- 4H-SiC (No. 186), Rh_{i}, 4H polytype, charge +2, spin 1/2, about Cs symmetry, nucleus: Si with 4 C at 1.87 to 1.90 Å, 4.02 Å from the atom with the most spin, mean of 2 alike: r2SCAN on HSE06 geometries (remark: the isotropic part lacks core polarization) isotropic ²⁹Si hyperfine coupling a -13.2 MHz, axial ²⁹Si hyperfine coupling b (A∥ = a + 2b) -1.53 MHz
- Si, Ag_{Si}, charge +1, spin 1, about Cs symmetry, nucleus: Si with 4 Si at 2.34 to 2.38 Å, 6.09 Å from the atom with the most spin: DD-PBE0 on HSE06 geometries (remark: the ground state is unsure; the isotropic part lacks core polarization) isotropic ²⁹Si hyperfine coupling a -2.96 MHz, axial ²⁹Si hyperfine coupling b (A∥ = a + 2b) -1.34 MHz
- beta-Si3N4, Hf_{Si}-B_{Si} associate, charge 0, spin 1/2, about Cs symmetry, nucleus: Si with 4 N at 1.73 to 1.75 Å, 3.31 Å from the atom with the most spin, mean of 2 alike: r2SCAN on HSE06 geometries (remark: the isotropic part lacks core polarization) isotropic ²⁹Si hyperfine coupling a 4.04 MHz, axial ²⁹Si hyperfine coupling b (A∥ = a + 2b) -0.41 MHz
- Si2N2O (Cmc21), Al on Si's site next to F on O's site, charge -1, spin 1/2, about C1 symmetry, nucleus: Si with 3 N at 1.75 to 1.78 Å and 1 F at 1.93 Å, with the most spin: r2SCAN on HSE06 geometries (remark: this charge is never the stable one; the isotropic part lacks core polarization) isotropic ²⁹Si hyperfine coupling a -690 MHz, axial ²⁹Si hyperfine coupling b (A∥ = a + 2b) -40.6 MHz
- quartz (SiO2) (No. 154), Cd_{Si}, charge +1, spin 3/2, about C1 symmetry, nucleus: Si with 4 O at 1.60 to 1.67 Å, 1.67 Å from the atom with the most spin: r2SCAN on HSE06 geometries (remark: a lower, rearranged state exists; the isotropic part lacks core polarization) isotropic ²⁹Si hyperfine coupling a 11.4 MHz, axial ²⁹Si hyperfine coupling b (A∥ = a + 2b) 0.44 MHz
- hafnon (HfSiO4), Co_{Hf}, charge -2, spin 3/2, about Cs symmetry, nucleus: Si with 4 O at 1.60 to 1.63 Å, 3.49 Å from the atom with the most spin: DD-PBE0 on HSE06 geometries (remark: the isotropic part lacks core polarization) isotropic ²⁹Si hyperfine coupling a -2.96 MHz, axial ²⁹Si hyperfine coupling b (A∥ = a + 2b) -0.52 MHz